VPt$_5$Ni$_6$ [Immm]
functional: PET-OMat-S (machine-learned potential)
min. optical phonon freq. at Γ (imag. as negative): 88.90 cm-1

Ti2WCo3Ge3 [Amm2]
functional: MACE-MPA-0 (machine-learned potential)
min. optical phonon freq. at Γ (imag. as negative): 77.46 cm-1